r2SCAN gives Mg2Pt3Zn in #65 a states at Fermi level with spin-orbit coupling of 0.21 per eV per atom and a cohesive energy with spin-orbit coupling of 4.17 eV/atom.